Computed values

Pd5AlI2 (space group I4/mmm) | GGA-PBE | magnetic moment: 0.00 μB/atom